DFT results

AlAs3GaIn(100) surface (Imm2), d_slab = 6.2 Å by PBEsol+D3 (remark: doubtful: the gap is so narrow that the bands may be crossed or inverted) => calculated lowest direct bandgap 0.698 eV
FeNi(001) surface (P2/m), d_slab = 14.4 Å by PBE => near-Fermi-level density of states (DOS, window half-width ≈ 0.2 eV) 0.899 states/eV per atom, DOS spin polarization near E_F -63.53 %, largest atomic spin magnetic moment 2.804 Bohr magnetons
ClHfI5Rb2 (I4mm) by SevenNet-0 (machine-learned potential) (remark: doubtful: the cell and its end members may not have kept one structure) => Rb2HfCl6–Rb2HfI6 mixing energy (Fm-3m endmembers as reference) -3.301 meV/atom
Ir4Mo2NbSi4Ta (Pm) by RPBE (remark: doubtful: it includes the strain energy of another functional's geometry) => heat of formation -0.63 eV per atom